{"compound": "RhCp(CO) adsorbed on Al/Rh-terminated RhAl(110)", "method": "rev-vdW-DF2", "remark": "this method missed its lab check", "formation energy referenced to solid Rh and gas-phase CH4, H2O and H2 [eV]": 5.98}